| compound | system | functional | remark | E<sub>B</sub>(Ta 4f7/2) − E<sub>B</sub>(substrate Ta 4f7/2) [eV] |
|---|---|---|---|---|
| TaN(100) (cubic, clean, distorted) | surface Ta atom (bonded to H and 5 N; 0.5 Å below the adsorbate-free surface's top heavy atom; one of 3 alike) beside reacted trisilylamine (split into SiH2 (on N and Ta), 3 × H (on Ta) and H4NSi2 (on N and Ta)), at a coverage of 0.65/nm² | RPBE ΔSCF on r2SCAN+rVV10 geometries | its lab check passed, but had no case like this; the thin slab distorts; the surface is metastable, as it has a lower form; the slab is probably too thin, so it may be 0.4 eV off; other products may be lower | -0.42 |